SevenNet-0 (machine-learned potential) run on Ir2 O8 Ru1 Ti1 in Cmm2, ε_[010] = -1.6%, uniaxial finished: volume = 10.8 Å³ per atom
PET-OMat-S (machine-learned potential) run on InAl2Bi3 in P3m1 finished: volume = 35.8 Å³ per atom